First-principles data

Within harmonic transition-state theory on optB88-vdW//rev-vdW-DF2, the reaction SiHI* → SiH* + I* on Si-terminated C54-TiSi2(111) (remark: the same calculation in rev-vdW-DF2 missed its lab check on barriers) is found to have a log10 of the forward rate constant in s⁻¹ (200 °C) of 8.6, a log10 of the forward rate constant in s⁻¹ (300 °C) of 9.3, a log10 of the forward rate constant in s⁻¹ (400 °C) of 9.9 and a log10 of the backward rate constant in s⁻¹ (300 °C, per site at unit coverages) of 9.2. Within transition-state theory with Eckart tunneling on ωB97M-V//ωB97X-D3(BJ), the vapor-phase conversion of Co(CH2CHCH2)(CO)2 into Co(CH2CHCH2)(SiH3)2(CO)2 via Si2H6 oxidative addition (remark: this method missed its lab check on rates; may be far slower at low pressure) is found to have a log10 of the reaction probability per collision (100 °C, high-pressure limit) of -9.9, a log10 of the reaction probability per collision (200 °C, high-pressure limit) of -9.0, a log10 of the reaction probability per collision (300 °C, high-pressure limit) of -8.3 and a log10 of the reaction probability per collision (400 °C, high-pressure limit) of -7.9. The reaction [C5H7O2]* + Hf(OtBu)4 → OtBu* + [C5H7O2]Hf(OtBu)3* (Hf(OtBu)4 = tetrakis(tert-butoxo)hafnium) at a full inhibitor layer of acetylacetone (enol) (bound by Hacac + OH* → C5H7O2* + H2O; 3.3 per nm²) on amorphous HfO2 with 6.7 OH per 100 Å² of surface (lateral cell area 1.19 nm², under 10 Pa of gas) was studied in transition-state theory on rev-vdW-DF2//r²SCAN+rVV10 (remark: not checked against measurements; a higher saddle may lie on the way; an unconfirmed saddle; crowded by its periodic images; one patch of a glass that a learned potential made; with estimated vibrations), where its Arrhenius activation energy of the reaction from the adsorbed state (250 °C) equals 3.59 eV and its log10 of the rate constant of the reaction from the adsorbed state in s⁻¹ (250 °C) equals -25.9. Within r²SCAN, wurtzite Al0.67Sc0.33N with B on 16.7% of the cation sites ((0001) film at -2% biaxial strain, one quasi-random Al24Sc16B8N48 cell, single domain) (remark: not checked against measurements) is found to have a piezoelectric constant e33 of 1.62 C/m², a piezoelectric constant e31 of -0.69 C/m², a piezoelectric constant e15 of -0.33 C/m² and a piezoelectric constant e31,f of a clamped film of -1.51 C/m². Interstitial C in β-Ga2O3 in C2/m (net spin 0 μB at charge +4 and 1 μB at charge +3) was studied in r²SCAN (remark: one charge is never the lowest (negative U); the host also self-traps holes; such barriers missed their lab check, and real ones can be far lower), where its classical capture barrier from the configuration-coordinate curves (hole capture at charge +3) equals 0.02 eV. the Co(CO) + F⁺ + 2e⁻ channel in the electron ionization of gas-phase CoF(CO) was studied in B2GP-PLYP-D3(BJ)//ωB97X-D3(BJ) (remark: not checked against measurements), where its thermochemical threshold energy at 0 K equals 23.17 eV. the gas-phase reaction Ag(dmap) → Ag + dmap (dmap: 1-dimethylamino-2-propoxo) was studied in a collision-limit estimate on ωB97M-V//PBE0-D3(BJ) (remark: not checked against measurements), where its log10 of an upper bound on the high-pressure rate constant in s⁻¹ (200 °C) equals -7.9, its log10 of an upper bound on the high-pressure rate constant in s⁻¹ (300 °C) equals -3.6 and its log10 of an upper bound on the high-pressure rate constant in s⁻¹ (400 °C) equals -0.6. Within DD-PBE0 on r²SCAN geometries, an extra Sb atom in hydrogenated amorphous silicon carbonitride (SiCN:H) with 39% H (charge -1, Fermi level at mid-gap, mean over cells' lowest sites) (remark: not checked against measurements; the glass is a bond-switching model) is found to have a solution energy (against a free Sb atom) of -0.62 eV. Within r²SCAN + Landauer transport, Ti_Ni substitution at the Σ3 (112)[1-10] STGB in CsCl-type NiAl (GB solute coverage = 4.98 atoms nm⁻²) (remark: this method missed its lab check on pure metals' clean boundaries; may not be converged) is found to have a specific resistance added to the clean boundary's of 1.09 fΩ m², a specific resistance of 1.38 fΩ m², a mean electron reflection probability of 59.1 % and a Landauer conductance per area of 0.4283 ×10¹⁵ S/m². A Pd_Al center in corundum (alumina) (charge-state-specific ground-state geometry) was studied in HSE06 (remark: the supercell may bias an open shell's anisotropy; not checked against measurements), where its transition level above the valence band top at a hydrostatic volume change of -1.5% (+1/0) equals 2.993 eV, its transition level above the valence band top at a hydrostatic volume change of +1.5% (+1/0) equals 2.892 eV, its transition level above the valence band top at -2% biaxial strain in the (001) plane (+1/0) equals 2.991 eV, its transition level above the valence band top at +2% biaxial strain in the (001) plane (+1/0) equals 2.679 eV, its transition level above the valence band top at -1% strain under uniaxial stress along [100] in the most favourable orientation (+1/0) equals 2.921 eV and its transition level above the valence band top at +1% strain under uniaxial stress along [100] in the most favourable orientation (+1/0) equals 2.864 eV. MoH(ad) + H(ad) → Mo(ad) + H2(ad) on Mo(111) was studied in r²SCAN+rVV10//rev-vdW-DF2 (remark: the same calculation in rev-vdW-DF2 missed its lab check; a lower minimum lies just before the saddle; only an estimate, as no saddle converged; the top lies below the separated reactants or products), where its activation barrier from the separately adsorbed reactants equals 1.08 eV. V_Si–O_N in sinoite (disilicon dinitride oxide) (charge-state-specific ground-state geometry) was studied in HSE06 (remark: not checked against measurements), where its transition level above valence band (0/-1) equals 1.97 eV, its pressure coefficient of the transition level's height above the valence band (0/-1) equals 11 meV/GPa and its pressure coefficient of the transition level's depth below the conduction band (0/-1) equals 46 meV/GPa. Within LAK on r²SCAN geometries, an O atom (bonded to 3 In and 1 Ga; 3.89 Å from the defect) at interstitial H (charge +1; as a hydroxyl; nearest metals Zn at 2.3 Å, Ga at 2.4 Å, Zn at 2.4 Å, In at 2.6 Å and Zn at 2.7 Å) in non-crystalline InGaZnO4 formed by cooling at 3 kelvin per picosecond (remark: such values missed their lab check; a learned potential made the glass) is found to have a quadrupole coupling C_Q of ¹⁷O of -2.82 MHz. Within r²SCAN+rVV10, the reaction SiH2Cl* → SiHCl* + H* (decomposition of an adsorbed fragment; the group's H moves to a surface Ge atom that is bonded to its site, and its Si atom bonds to a surface Ge atom that is bonded to its site) at neighbouring atoms of two dimers in one row (Ge-SiH2Cl and Ge-Cl) on otherwise clean Ge(001)-2×1 (2.56 nm² cell) (remark: a state with two lone dangling bonds may have a lower, spin-polarized form) is found to have a length of the new H-Ge bond in the product of 1.55 Å and a length of the new Si-Ge bond in the product of 2.38 Å. Within RPBE, one Cu adatom on pseudomorphic 2 ML Cu/Ir(111) (remark: not checked against measurements; the added element's arrangement is assumed) is found to have a hopping diffusion barrier in the easiest direction of 0.058 eV and a barrier for exchange with a surface atom of 0.786 eV. Within transition-state theory on rev-vdW-DF2//r²SCAN+rVV10, the reaction [C4H9O3P]H* + Hf(NMe2)4 → [C4H9O3P]Hf(NMe2)3* + HNMe2 (Hf(NMe2)4 = tetrakis(dimethylamido)hafnium) at a full inhibitor layer of butylphosphonic acid (bound by BuPO3H2 + OH* → PC4H10O3* + H2O; 0.7 per nm²) on methylated amorphous SiO2 (a model of SiOCH), with 2.8 Si-CH3 and 1.4 OH per nm² (1.45 nm² cell, gas at 10 Pa) (remark: not checked against measurements; one patch of a glass that a learned potential made; the slab may have a lower form; with estimated vibrations) is found to have a Arrhenius activation energy of desorption of the gaseous product (250 °C) of 0.63 eV and a log10 of the rate constant of desorption of the gaseous product in s⁻¹ (250 °C) of 11.6. An O atom (of a hydroxyl; neighbours Zn at 1.96 Å (which has 4 O), Zn at 2.03 Å (5 O), Zn at 2.07 Å (5 O); H at 1.017 Å; 1.02 Å from the defect) at interstitial H (charge +1; as a hydroxyl; nearest metals Zn at 2.2 Å, Zn at 2.4 Å, Zn at 2.5 Å, In at 2.6 Å and In at 2.7 Å) in amorphous oxide of In and Zn in the atomic ratio 1:1 was studied in LAK on r²SCAN geometries (remark: such values missed their lab check; a learned potential made the glass; includes a lasting rearrangement of the glass), where its quadrupole coupling C_Q of ¹⁷O equals -3.09 MHz and its field-gradient asymmetry η equals 0.49. a single Ru adatom on the Rh(110) surface was studied in transition-state theory on PBEsol (remark: the same calculation in r2SCAN+rVV10 missed its lab check on barriers; functionals disagree on its spin), where its rate per path of hopping in the second easiest direction (25 °C) equals 1.3e-18 s⁻¹, its rate per path of hopping in the second easiest direction (100 °C) equals 1.4e-12 s⁻¹, its rate per path of hopping in the second easiest direction (250 °C) equals 1.1e-05 s⁻¹ and its rate per path of hopping in the second easiest direction (400 °C) equals 0.072 s⁻¹. Within r²SCAN+rVV10, one Cu atom on free-standing monolayer 1H-MoS2 with one Mo vacancy (at the transition state for passing through) (remark: the saddle is unconfirmed) is found to have a deformation energy of the sheet of 0.21 eV. an Y_Zr–V_O pair at the 180° domain wall lying in the (100) plane of the polar o-phase (Pca2₁) of ZrO2 (with the tetragonal pattern reversed and the polar layers in register, charge +1, defect at (0, 0, 0) and (0.25, -0.25, 0.25) of the non-polar parent's cell, 3-fold O site, one defect per 51 Å² of wall) was studied in r²SCAN+rVV10 (remark: not checked against measurements; the defect changes its form as the wall passes; a layer can be half reversed, so the wall's places are only nominal; the wall slides freely from some places; the wall is held partway through a step, so it depends on the defects' spacing; uncorrected for its images' field, which can attract the wall), where its binding energy to the wall (positive if they attract) equals 1.254 eV. An O atom (bonded to 1 In, 1 Ga and 2 Zn at 1.87 to 2.20 Å) (the higher in coupling of 2 such) in amorphous In-Ga-Zn oxide (In:Ga:Zn = 3:1:2) (defect-free, quenched sample 6) was studied in LAK on r²SCAN geometries (remark: such values missed their lab check; a learned potential made the glass), where its quadrupole coupling C_Q of ¹⁷O equals 1.87 MHz. Within scalar-relativistic r²SCAN, the Sc + Xe system (two neutral atoms in free space) (spin treatment: unrestricted, state: lowest found) is found to have an expectation value of S² (3.25 Å apart) of 1.27, an expectation value of S² (3.5 Å apart) of 1.25 and an expectation value of S² (3.75 Å apart) of 1.24. The reaction HfCp(OMe)3 → Hf(C5H5)(OMe)2* + OMe* (HfCp(OMe)3 = (cyclopentadienyl)trimethoxohafnium) at a full inhibitor layer of acetic acid (bound by AcOH → C2H3O2* + ½ H2; 7.6 per nm²), less one molecule per cell, on bare ruthenium(0001) (1.57 nm² of surface per supercell) was studied in r²SCAN+rVV10 (remark: an unconfirmed saddle; the inhibitors move aside, over an unknown barrier), where its reacting Hf-O distance at the transition state equals 3.02 Å and its reacting O-Ru distance at the transition state equals 3.28 Å. Pca2₁ HfO2 with 6.25% In on cation sites, compensated by vacancies on 1.56% of O sites (zero stress, single Hf30In2O63 SQS, homogeneous polarization switching via the tetragonal phase) was studied in HSE06 on r²SCAN+rVV10 geometries (remark: not checked against measurements), where its switching barrier equals 62.8 meV per formula unit.